formula & case & method & remark & ΔRA relative to the clean boundary [fΩ m²] & area-normalized resistance [fΩ m²] & average reflection probability R [%] & Landauer conductance divided by cross-sectional area [×10¹⁵ S/m²] \\
\hline
Mn-decorated Σ5 (310)[001] symmetric tilt grain boundary in bcc Mo & substituting for Mo, 3.19 solute atoms per nm² & PBEsol + Landauer transport & the same calculation in r2SCAN missed its lab check on pure metals' clean boundaries; the functionals differ widely on the added resistance; what a magnetic solute adds depends strongly on the functional; the functionals differ on the solute's moment; may not be converged & 0.069 & 0.707 & 47.2 & 0.6682 \\
Si solute at the (11-22)[1-100] STGB in hcp Ru & substituting for Ru, 4.23 solute atoms per nm² & PBEsol + Landauer transport & the same calculation in r2SCAN missed its lab check on pure metals' clean boundaries; may not be converged & 0.34 & 0.734 & 55.1 & 0.7504 \\
C_i at the asymmetric Σ27 GB of fcc Cu, (1 -4 1)/(-11 -4 5), θ = 35.4° & site ranked 2 of 65 from the most stable by a learned potential, 1.23 solute atoms per nm² & LAK + Landauer transport & the same calculation in r2SCAN missed its lab check on pure metals' clean boundaries & 0.143 & 0.314 & 26.2 & 0.8332 \\